Simulation summary

r2SCAN + Boltzmann transport with a constant mean free path gives Mo3CoB3 (Cmcm) (structure optimized with r2SCAN, axes chosen so that c > b > a) (remark: this method missed its lab check; a component's sign depends on the scattering that is assumed; the bands' parts of the mean Hall coefficient nearly cancel, so unequal scattering could change even its sign) a weak-field ordinary Hall coefficient at 295 K with the magnetic field along the a axis of 0.969 ×10⁻¹⁰ m³/C, an ordinary Hall coefficient R0 at 295 K in a weak field parallel to b (negative for electron-like carriers) of 0.296 ×10⁻¹⁰ m³/C, a normal Hall coefficient at 295 K in a weak magnetic field parallel to c (negative for n-type conduction) of -2.70 ×10⁻¹⁰ m³/C and an ordinary ⟨RH⟩ (295 K, B → 0, orientation average) of -0.477 ×10⁻¹⁰ m³/C. transition-state theory on r2SCAN+rVV10 predicts that the reaction Ru(tmm)(CO)3 → C7H5O3Ru* + H* (by C-H scission; Ru(tmm)(CO)3 = tricarbonyl(trimethylenemethane)ruthenium) on bare Ir(111) surface (A = 1.02 nm², P = 10 Pa) (remark: this method missed its lab check on sticking probabilities; with estimated vibrations) has a log10 of the backward rate constant (s⁻¹) at 250 °C of 9.3 and a log10 of the reaction probability per impingement at T = 250 °C of 0.0. r2SCAN with HSE06 band edges predicts that a Fe interstitial (Fe_i) in boron carbide (Cm) (growth conditions chosen to minimise the dopant's formation energy, Fe chemical potential -0.38 eV referenced to the element) (remark: a lower state may be missing; the defect may not keep this charge in a larger cell; an unsure finite-size correction; not checked against measurements) has a formation energy at the VBM for charge state +3 of 2.49 eV. HSE06 (partly with r2SCAN force constants) + T-matrix and Boltzmann transport gives a Cu atom occupying a B lattice site in zinc-blende BN (q = -2, defect density 1×10²⁰ cm⁻³, without phonon-carrier scattering) (remark: the same calculation in r2SCAN missed its lab check on dopants that give free carriers; from a small supercell, whose images affect the defect strongly) a κ_lat at 300 K with the defects modeled as pure mass disorder of 391 W m⁻¹ K⁻¹. harmonic transition-state theory on r2SCAN+rVV10//rev-vdW-DF2 gives the reaction HCHO* → CH2* + O* on Si-terminated CoSi2(111) precovered with 16.1 Si per nm² (1.12 nm² cell) (remark: the same calculation in rev-vdW-DF2 missed its lab check on clean surfaces' barriers) a base-10 logarithm of the forward reaction rate constant in s⁻¹ at 200 °C of 0.8, a base-10 logarithm of the forward reaction rate constant in s⁻¹ at 300 °C of 3.1, a base-10 logarithm of the forward reaction rate constant in s⁻¹ at 400 °C of 4.7, a log10 of the reverse reaction rate per site in s⁻¹ at unit coverages and 300 °C of 5.0 and a log10 of the fraction of gas-phase collisions with the surface that lead to reaction at 300 °C of -0.1. ωB97M-V/SMD//B3LYP-D4 with no outer waters gives the aqueous [Ru(C3H5NO2S)(H2O)3]⁺ ion (octahedral, doublet, ligand bound by 1 amine N, 1 carboxyl O and 1 thiol S; ligand, in any protonation state: L-cysteinate) a Wiberg bond order between ruthenium and the coordinated carboxyl oxygen of 0.44, a Ru–N(amine) Wiberg bond index of 0.47, a Wiberg bond order from Ru to the ligand's thiol S of 1.04, a lowest Ru–OH2 Wiberg bond index of 0.21 and a maximum Ru–OH₂ Wiberg bond index of 0.28. RPBE//rev-vdW-DF2 predicts that SiF3N(CH3)2(a) → N(CH3)2(a) + SiF3(a), NiSi(111), Ni/Si termination (remark: the reactant is unbound in this method, so this means little) has an energy barrier for the surface reaction from the adsorbed initial state of 0.27 eV. DFT (r2SCAN) predicts that an O atom (bonded to 2 In, 1 Ga and 1 Zn; to 1 In, 1 Ga and 1 Zn without the defect; 3.95 Å from the defect) at an O vacancy holding one H (charge -1; as H on metal; the missing O was bonded to 1 Ga and 2 Zn; nearest metals Ga at 1.8 Å, Zn at 2.1 Å, Zn at 2.6 Å, In at 2.9 Å and Ga at 3.1 Å) in low-density amorphous InGaZnO4 (5.53 g/cm³) (remark: not checked against measurements; a learned potential made the glass; the structure isn't a minimum in HSE06; it may ionize in a larger cell; metals trap two of the electrons, and in HSE06 such forms are almost never as stable as charge +1; includes a lasting rearrangement of the glass; without the cell's charged background, about 0.2 eV higher per unit of positive charge; with the core hole its sign may differ) has an initial-state chemical shift of the O 1s binding energy from its mean in the defect-free film of -0.42 eV and an initial-state ΔBE(O 1s) vs. the same atom without the defect of 0.12 eV.